{"compound": "tetragonal Al8Cu4Y", "space_group": "#139", "system": "-3% [110] uniaxial strain", "method": "PET-OMAD-S (machine-learned potential)", "strain energy per atom [meV/atom]": 6.404, "applied uniaxial stress (σ > 0 for tension) [GPa]": -4.729}